First-principles data

LAK + Boltzmann transport with a constant relaxation time run on La3Sn5 (Cmcm), r2SCAN structure, axes b < a < c (remark: the same calculation in r2SCAN missed its lab check on Hall coefficients for a constant mean free path) finished: ordinary low-field Hall coefficient RH for B ∥ a at 295 K (negative for electrons) = -6.39 ×10⁻¹⁰ m³/C, normal Hall coefficient at 295 K (low field along b, negative for n-type conduction) = -13.6 ×10⁻¹⁰ m³/C, weak-field ordinary Hall constant at 295 K for a c-axis field (positive if hole-like) = -5.39 ×10⁻¹⁰ m³/C, low-field ordinary Hall constant at 295 K, averaged over field directions (positive if hole-like) = -8.46 ×10⁻¹⁰ m³/C
PBEsol + Boltzmann transport with a constant mean free path run on Sc9Ni5Ge8 (Immm), r2SCAN structure, axes a < b < c (remark: the same calculation in r2SCAN missed its lab check; a component's sign depends on the scattering that is assumed; may not be converged; so anisotropic that a polycrystal's value can lie far from the mean) finished: ordinary low-field Hall coefficient RH for B ∥ a at 295 K (negative for electrons) = 8.58 ×10⁻¹⁰ m³/C, normal Hall coefficient at 295 K (low field along b, negative for n-type conduction) = -1.38 ×10⁻¹⁰ m³/C, weak-field ordinary Hall constant at 295 K for a c-axis field (positive if hole-like) = 0.696 ×10⁻¹⁰ m³/C, low-field ordinary Hall constant at 295 K, averaged over field directions (positive if hole-like) = 2.63 ×10⁻¹⁰ m³/C
r²SCAN + Boltzmann transport with a constant relaxation time run on AgBi6S9 (C2/m), r2SCAN structure, axes b < a < c (remark: this method missed its lab check on Hall coefficients for a constant mean free path; without dispersion, so weakly bound layers or chains may lie too far apart; a component's sign depends on the scattering that is assumed; so anisotropic that a polycrystal's value can lie far from the mean; numerically unsure, as it hardly conducts in one direction) finished: low-field ordinary Hall constant at 295 K, averaged over field directions (positive if hole-like) = -33.6 ×10⁻¹⁰ m³/C
r²SCAN + spin-orbit coupling + Boltzmann transport with a constant mean free path run on Ru7B3 (P6_3mc), r2SCAN structure (remark: the same calculation in r2SCAN missed its lab check) finished: ordinary low-field Hall coefficient RH for B ∥ a at 295 K (negative for electrons) = 1.33 ×10⁻¹⁰ m³/C, weak-field ordinary Hall constant at 295 K for a c-axis field (positive if hole-like) = 4.05 ×10⁻¹⁰ m³/C, low-field ordinary Hall constant at 295 K, averaged over field directions (positive if hole-like) = 2.24 ×10⁻¹⁰ m³/C
PBEsol + Boltzmann transport with a constant relaxation time run on NaAuGe (Imm2), r2SCAN structure, axes a < b < c (remark: the same calculation in r2SCAN missed its lab check on Hall coefficients for a constant mean free path; so anisotropic that a polycrystal's value can lie far from the mean) finished: ordinary low-field Hall coefficient RH for B ∥ a at 295 K (negative for electrons) = 3.93 ×10⁻¹⁰ m³/C, normal Hall coefficient at 295 K (low field along b, negative for n-type conduction) = 1.28 ×10⁻¹⁰ m³/C, weak-field ordinary Hall constant at 295 K for a c-axis field (positive if hole-like) = 4.35 ×10⁻¹⁰ m³/C, low-field ordinary Hall constant at 295 K, averaged over field directions (positive if hole-like) = 3.19 ×10⁻¹⁰ m³/C
LAK + Boltzmann transport with a constant relaxation time run on L12 SnPt3 (Pm-3m), r2SCAN structure (remark: the same calculation in r2SCAN missed its lab check on Hall coefficients for a constant mean free path; the lattice has imaginary phonons at 295 K in one or more functionals; the mean Hall coefficient's sign depends on the scattering that is assumed) finished: ordinary RH at 295 K (low-field limit, negative if electron-like) = -6.69 ×10⁻¹⁰ m³/C
LAK + Boltzmann transport with a constant mean free path run on Ta2CrB2 (P4/mbm), r2SCAN structure (remark: the same calculation in r2SCAN missed its lab check; a component's sign depends on the scattering that is assumed) finished: ordinary low-field Hall coefficient RH for B ∥ a at 295 K (negative for electrons) = -0.885 ×10⁻¹⁰ m³/C, weak-field ordinary Hall constant at 295 K for a c-axis field (positive if hole-like) = -8.83 ×10⁻¹⁰ m³/C, low-field ordinary Hall constant at 295 K, averaged over field directions (positive if hole-like) = -3.53 ×10⁻¹⁰ m³/C
r²SCAN + spin-orbit coupling + Boltzmann transport with a constant mean free path run on zirconium diarsenide (Pnma), r2SCAN structure, axes b < a < c (remark: the same calculation in r2SCAN missed its lab check; the mean Hall coefficient's sign depends on the scattering that is assumed; so anisotropic that a polycrystal's value can lie far from the mean) finished: ordinary low-field Hall coefficient RH for B ∥ a at 295 K (negative for electrons) = 35.6 ×10⁻¹⁰ m³/C, normal Hall coefficient at 295 K (low field along b, negative for n-type conduction) = -69.9 ×10⁻¹⁰ m³/C, weak-field ordinary Hall constant at 295 K for a c-axis field (positive if hole-like) = -18.0 ×10⁻¹⁰ m³/C, low-field ordinary Hall constant at 295 K, averaged over field directions (positive if hole-like) = -17.4 ×10⁻¹⁰ m³/C
PBEsol + Boltzmann transport with a constant relaxation time run on Au2PbP2 (Cmcm), r2SCAN structure, axes a < c < b (remark: the same calculation in r2SCAN missed its lab check on Hall coefficients for a constant mean free path) finished: ordinary low-field Hall coefficient RH for B ∥ a at 295 K (negative for electrons) = 3.85 ×10⁻¹⁰ m³/C, normal Hall coefficient at 295 K (low field along b, negative for n-type conduction) = -1.66 ×10⁻¹⁰ m³/C, weak-field ordinary Hall constant at 295 K for a c-axis field (positive if hole-like) = 0.417 ×10⁻¹⁰ m³/C, low-field ordinary Hall constant at 295 K, averaged over field directions (positive if hole-like) = 0.869 ×10⁻¹⁰ m³/C
r²SCAN + Boltzmann transport with a constant mean free path run on Rh3YSi2 (Imma), r2SCAN structure, axes c < a < b (remark: this method missed its lab check; a component's sign depends on the scattering that is assumed; so anisotropic that a polycrystal's value can lie far from the mean) finished: ordinary low-field Hall coefficient RH for B ∥ a at 295 K (negative for electrons) = -3.40 ×10⁻¹⁰ m³/C, normal Hall coefficient at 295 K (low field along b, negative for n-type conduction) = 25.0 ×10⁻¹⁰ m³/C, weak-field ordinary Hall constant at 295 K for a c-axis field (positive if hole-like) = 29.2 ×10⁻¹⁰ m³/C, low-field ordinary Hall constant at 295 K, averaged over field directions (positive if hole-like) = 17.0 ×10⁻¹⁰ m³/C
r²SCAN + spin-orbit coupling + Boltzmann transport with a constant relaxation time run on Pt2Ca2Ge (C2/c), r2SCAN structure, axes b < c < a (remark: the same calculation in r2SCAN missed its lab check on Hall coefficients for a constant mean free path; the mean Hall coefficient's sign depends on the scattering that is assumed; so anisotropic that a polycrystal's value can lie far from the mean) finished: low-field ordinary Hall constant at 295 K, averaged over field directions (positive if hole-like) = 1.31 ×10⁻¹⁰ m³/C
HSE06 + Boltzmann transport with a constant mean free path run on Al6Ru (Cmcm), r2SCAN structure, axes b < a < c (remark: the same calculation in r2SCAN missed its lab check; a component's sign depends on the scattering that is assumed; so anisotropic that a polycrystal's value can lie far from the mean) finished: ordinary low-field Hall coefficient RH for B ∥ a at 295 K (negative for electrons) = -1.23 ×10⁻¹⁰ m³/C, normal Hall coefficient at 295 K (low field along b, negative for n-type conduction) = -3.78 ×10⁻¹⁰ m³/C, weak-field ordinary Hall constant at 295 K for a c-axis field (positive if hole-like) = 12.3 ×10⁻¹⁰ m³/C, low-field ordinary Hall constant at 295 K, averaged over field directions (positive if hole-like) = 2.42 ×10⁻¹⁰ m³/C
PBEsol + Boltzmann transport with a constant relaxation time run on Ni4LaB (P6/mmm), r2SCAN structure (remark: the same calculation in r2SCAN missed its lab check on Hall coefficients for a constant mean free path; so anisotropic that a polycrystal's value can lie far from the mean) finished: ordinary low-field Hall coefficient RH for B ∥ a at 295 K (negative for electrons) = 2.30 ×10⁻¹⁰ m³/C, weak-field ordinary Hall constant at 295 K for a c-axis field (positive if hole-like) = 8.37 ×10⁻¹⁰ m³/C, low-field ordinary Hall constant at 295 K, averaged over field directions (positive if hole-like) = 4.32 ×10⁻¹⁰ m³/C
PBEsol + Boltzmann transport with a constant mean free path run on 1T-Nb2CS2, r2SCAN structure (remark: the same calculation in r2SCAN missed its lab check; without dispersion, so weakly bound layers or chains may lie too far apart; so anisotropic that a polycrystal's value can lie far from the mean; numerically unsure, as it hardly conducts in one direction) finished: ordinary low-field Hall coefficient RH for B ∥ a at 295 K (negative for electrons) = -3.51 ×10⁻¹⁰ m³/C, weak-field ordinary Hall constant at 295 K for a c-axis field (positive if hole-like) = -7.00 ×10⁻¹⁰ m³/C, low-field ordinary Hall constant at 295 K, averaged over field directions (positive if hole-like) = -4.67 ×10⁻¹⁰ m³/C
r²SCAN + Boltzmann transport with a constant mean free path run on Y5Si3C (P63/mcm), r2SCAN structure (remark: this method missed its lab check; the bands' parts of the mean Hall coefficient nearly cancel, so unequal scattering could change even its sign; so anisotropic that a polycrystal's value can lie far from the mean) finished: ordinary low-field Hall coefficient RH for B ∥ a at 295 K (negative for electrons) = 10.2 ×10⁻¹⁰ m³/C, weak-field ordinary Hall constant at 295 K for a c-axis field (positive if hole-like) = -31.6 ×10⁻¹⁰ m³/C, low-field ordinary Hall constant at 295 K, averaged over field directions (positive if hole-like) = -3.75 ×10⁻¹⁰ m³/C
LAK + Boltzmann transport with a constant mean free path run on NiRhP (P-62m), r2SCAN structure (remark: the same calculation in r2SCAN missed its lab check; the mean Hall coefficient's sign depends on the scattering that is assumed) finished: ordinary low-field Hall coefficient RH for B ∥ a at 295 K (negative for electrons) = 5.93 ×10⁻¹⁰ m³/C, weak-field ordinary Hall constant at 295 K for a c-axis field (positive if hole-like) = 1.58 ×10⁻¹⁰ m³/C, low-field ordinary Hall constant at 295 K, averaged over field directions (positive if hole-like) = 4.48 ×10⁻¹⁰ m³/C
r²SCAN + Boltzmann transport with electron-phonon scattering run on Ag2Sc (I4/mmm) (remark: this method missed its lab check on Hall coefficients for a constant mean free path) finished: ordinary low-field Hall coefficient RH for B ∥ a at 295 K (negative for electrons) = -2.54 ×10⁻¹⁰ m³/C, weak-field ordinary Hall constant at 295 K for a c-axis field (positive if hole-like) = 1.75 ×10⁻¹⁰ m³/C, low-field ordinary Hall constant at 295 K, averaged over field directions (positive if hole-like) = -1.11 ×10⁻¹⁰ m³/C, 295 K Hall mobility calculated from directional means (phonon scattering only) = 12 cm2/V·s
r²SCAN + spin-orbit coupling + Boltzmann transport with a constant relaxation time run on Tl3Ca (Pm-3m), r2SCAN structure (remark: the same calculation in r2SCAN missed its lab check on Hall coefficients for a constant mean free path) finished: ordinary RH at 295 K (low-field limit, negative if electron-like) = -3.60 ×10⁻¹⁰ m³/C
PBEsol + Boltzmann transport with a constant mean free path run on Rh2B (Pnma), r2SCAN structure, axes b < a < c (remark: the same calculation in r2SCAN missed its lab check; a component's sign depends on the scattering that is assumed) finished: ordinary low-field Hall coefficient RH for B ∥ a at 295 K (negative for electrons) = 0.810 ×10⁻¹⁰ m³/C, normal Hall coefficient at 295 K (low field along b, negative for n-type conduction) = -2.33 ×10⁻¹⁰ m³/C, weak-field ordinary Hall constant at 295 K for a c-axis field (positive if hole-like) = 1.05 ×10⁻¹⁰ m³/C, low-field ordinary Hall constant at 295 K, averaged over field directions (positive if hole-like) = -0.159 ×10⁻¹⁰ m³/C
r²SCAN + spin-orbit coupling + Boltzmann transport with a constant mean free path run on L10 CuAu (P4/mmm), r2SCAN structure (remark: the same calculation in r2SCAN missed its lab check; the lattice has imaginary phonons at 295 K in one or more functionals) finished: ordinary low-field Hall coefficient RH for B ∥ a at 295 K (negative for electrons) = -0.359 ×10⁻¹⁰ m³/C, weak-field ordinary Hall constant at 295 K for a c-axis field (positive if hole-like) = -0.664 ×10⁻¹⁰ m³/C, low-field ordinary Hall constant at 295 K, averaged over field directions (positive if hole-like) = -0.460 ×10⁻¹⁰ m³/C
HSE06 + Boltzmann transport with a constant relaxation time run on SnCaLi (P-6m2), r2SCAN structure (remark: the same calculation in r2SCAN missed its lab check on Hall coefficients for a constant mean free path) finished: ordinary low-field Hall coefficient RH for B ∥ a at 295 K (negative for electrons) = 19.6 ×10⁻¹⁰ m³/C, weak-field ordinary Hall constant at 295 K for a c-axis field (positive if hole-like) = 15.4 ×10⁻¹⁰ m³/C, low-field ordinary Hall constant at 295 K, averaged over field directions (positive if hole-like) = 18.2 ×10⁻¹⁰ m³/C
PBEsol + Boltzmann transport with a constant relaxation time run on Mo3Cu2Se4 (P-1), r2SCAN structure, axes a < b < c (remark: the same calculation in r2SCAN missed its lab check on Hall coefficients for a constant mean free path; the mean Hall coefficient's sign depends on the scattering that is assumed; so anisotropic that a polycrystal's value can lie far from the mean) finished: low-field ordinary Hall constant at 295 K, averaged over field directions (positive if hole-like) = -10.5 ×10⁻¹⁰ m³/C
r²SCAN + spin-orbit coupling + Boltzmann transport with a constant relaxation time run on gamma-Rh2SrAs2, r2SCAN structure (remark: the same calculation in r2SCAN missed its lab check on Hall coefficients for a constant mean free path; the mean Hall coefficient's sign depends on the scattering that is assumed) finished: ordinary low-field Hall coefficient RH for B ∥ a at 295 K (negative for electrons) = 1.18 ×10⁻¹⁰ m³/C, weak-field ordinary Hall constant at 295 K for a c-axis field (positive if hole-like) = 0.136 ×10⁻¹⁰ m³/C, low-field ordinary Hall constant at 295 K, averaged over field directions (positive if hole-like) = 0.835 ×10⁻¹⁰ m³/C
r²SCAN + Boltzmann transport with a constant relaxation time run on Al2PtHf6 (P-62m), r2SCAN structure (remark: this method missed its lab check on Hall coefficients for a constant mean free path; so anisotropic that a polycrystal's value can lie far from the mean) finished: ordinary low-field Hall coefficient RH for B ∥ a at 295 K (negative for electrons) = -2.88 ×10⁻¹⁰ m³/C, weak-field ordinary Hall constant at 295 K for a c-axis field (positive if hole-like) = 12.9 ×10⁻¹⁰ m³/C, low-field ordinary Hall constant at 295 K, averaged over field directions (positive if hole-like) = 2.37 ×10⁻¹⁰ m³/C